rVV10 gives CSb2Ta2 [R-3m] a lowest zone-centre optic mode frequency (negative when imaginary) of 54.32 1/cm.
MACE-MPA-0 (machine-learned potential) gives Ir8Pt [I4/mmm] a lowest zone-centre optic mode frequency (negative when imaginary) of 112.1 1/cm.